First-principles data

an interstitial O2 molecule in amorphous In-Ga-Zn oxide (In:Ga:Zn = 1:3:2), at a site beside a void where it rests at charge 0 as a triplet O2 molecule, with O bonded to no metal, and O bonded to no metal, Fermi level at the conduction band minimum, against O2 gas | HISS (remark: a learned potential made the glass; not checked against measurements, and a related check on crystals missed; without dispersion; one site in one model) | defect formation energy, q = 0: 1.04 eV | defect formation energy, q = -1: -0.72 eV | defect formation energy, q = -2: -1.24 eV
Ti(CH3CH(CH3)O)2 adsorbed on Si/Ti-terminated Ti5Si3(0001) | r²SCAN+rVV10//rev-vdW-DF2 (remark: the same calculation in rev-vdW-DF2 missed its lab check; run without spin, with rev-vdW-DF2's change with spin added; the program warned about an electronic state) | formation energy (reference phases: Ti(s), CH4(g), H2O(g), H2(g)): -0.17 eV